formula  case  functional  remark  principal ²⁹Si hyperfine value (smallest in size) [MHz]  principal ²⁹Si hyperfine value (middle in size) [MHz]  principal ²⁹Si hyperfine value (largest in size) [MHz]
4H-SiC  pair made of a vanadium atom occupying a Si lattice site and a F atom occupying a C lattice site, 4H polytype, charge +1, spin 3/2, on the hexagonal site of C and the quasi-cubic site of Si, about C1 symmetry, nucleus: Si with 4 C at 1.85 to 1.89 Å, 3.08 Å from the atom with the most spin  HSE06  this charge is never the stable one; a state with opposed spins is lower; the ground state is unsure; the isotropic part lacks core polarization  -19.0  -19.4  -21.3